Calculated properties

PBEsol gives Cr substituting for Si (site 2 of 2) in two-layer pseudowollastonite (CaSiO3) in C2/c (1 in 6) (remark: doubtful: two programs disagree under PBEsol) a maximum atom-resolved spin moment of 1.490 μ_B.
HISS predicts that a Va_Sb^0 center (site 2 of 2) in ordered Cs0.5Rb0.5Li2Sb in Pmm2 (32-atom host supercell) has a maximum atom-resolved spin moment of 0.032 μ_B.
r2SCAN predicts that Mg2VO3 in Immm has a maximum atom-resolved spin moment of 2.283 μ_B.
HSEsol predicts that a (010) film of Ca2MnO4 (about 14 Å thick (on the ordered crystal's own axes), with Mg for the outermost Ca) has a maximum atom-resolved spin moment of 2.872 μ_B.